{"formula": "monoclinic BiKCsO3", "sg": "C2/c", "xc": "r²SCAN", "nearest neighbours (Bi–O) [Å]": 2.06, "nearest neighbours (K–O) [Å]": 2.58, "nearest neighbours (Cs–O) [Å]": 3.22}
{"formula": "tetragonal CrMoTa6", "sg": "I4/mmm", "xc": "r²SCAN", "site moments (Mo) [μB]": 0.09, "site moments (Cr) [μB]": 1.48}